{"formula": "ZnSe", "sg": "P6₃/mmc", "xc": "r²SCAN", "remark": "doubtful: it includes the strain energy of another functional's geometry", "ΔE relative to the ZB phase [meV/atom]": 341.8}
{"formula": "4H-SiC", "case": "initially P63mc, polymorph 1", "xc": "GGA-PBEsol", "ΔE relative to the ZB phase [meV/atom]": -1.11}
{"formula": "AlSb", "sg": "I-4m2", "xc": "PET-MAD-S 1.6 (machine-learned potential)", "ΔE relative to the ZB phase [meV/atom]": 374.9}
{"formula": "B1 GaP", "xc": "GGA-PBEsol", "remark": "doubtful: it includes the strain energy of another functional's geometry", "ΔE relative to the ZB phase [meV/atom]": 341.0}
{"formula": "WZ InP", "xc": "GGA-PBE", "remark": "doubtful: it includes the strain energy of another functional's geometry", "ΔE relative to the ZB phase [meV/atom]": 5.99}
{"formula": "ZnTe", "sg": "P6₄22", "xc": "PET-MAD-S 1.6 (machine-learned potential)", "ΔE relative to the ZB phase [meV/atom]": 164.3}
{"formula": "rock-salt AlAs", "sg": "Fm-3m", "xc": "GGA-PBE", "remark": "doubtful: it includes the strain energy of another functional's geometry", "ΔE relative to the ZB phase [meV/atom]": 276.2}
{"formula": "GaN", "sg": "R-3m", "xc": "WC", "ΔE relative to the ZB phase [meV/atom]": 514.0}
{"formula": "BAs", "sg": "P6₃/mmc", "xc": "revPBE", "remark": "doubtful: it includes the strain energy of another functional's geometry", "ΔE relative to the ZB phase [meV/atom]": 1003}
{"formula": "NaCl-type MgTe", "case": "rock-salt (B1) input geometry", "xc": "GGA-PBEsol", "ΔE relative to the ZB phase [meV/atom]": -4.03}
{"formula": "AlN", "sg": "P-6m2", "xc": "WC", "remark": "doubtful: it includes the strain energy of another functional's geometry", "ΔE relative to the ZB phase [meV/atom]": 753.4}
{"formula": "HgO", "sg": "P6₃mc", "xc": "r²SCAN", "remark": "doubtful: it relaxed to a cell whose proportions differ from the given one's by over 8%", "ΔE relative to the ZB phase [meV/atom]": -18.46}